Computed values

compound & symmetry & method & result \\
\hline
NiFeP$_{2}$O$_{8}$ & P2$_{1}$/m & r2SCAN+U & energy above the convex hull 81 meV per atom; calculated density 3.84 g/cm³ \\
Ta2Rh2InSb & I-42d & r2SCAN shifted to the HSE06 gap & long-wavelength refractive index 4.17; optical permittivity ε$_{opt}$ 17.4; RI at 589 nm 5.59; long-wavelength birefringence 0.008; double refraction for 589 nm light 0.095; direct-transition absorption onset at α = 1 × 10⁴ cm⁻¹ 1.60 eV \\
InAuPd$_{2}$ & Pmma & DFT (r2SCAN) & average Pd Bader charge -0.25 e; average Au Bader charge -0.28 e; average In Bader charge 0.78 e \\
InZnAg$_{4}$ & P4/mmm & DFT (r2SCAN) & density of states at the Fermi energy 0.25 per eV per atom \\
AlZn$_{4}$Au$_{3}$Ba$_{2}$ & P$\bar{4}$m2 & DFT (r2SCAN) & density of states at the Fermi level with spin-orbit coupling 0.47 per eV per atom \\
NaCmTiO$_{4}$ & P4/nmm & hybrid DFT (HSE06) & calculated lowest direct bandgap 3.55 eV; calculated band gap including spin-orbit coupling 3.23 eV \\
SnAg$_{2}$AsTe$_{4}$ & P2/m & r2SCAN+rVV10 & real part ε$_{1}$ of the complex permittivity for 633 nm light -2.8; optical dielectric constant (imaginary part, 633 nm) 44 \\
Y$_{4}$GeCSb & Cmcm & DFT (r2SCAN) & ρ × λ (worst axis) 32.1 ×10⁻¹⁶ Ω m² \\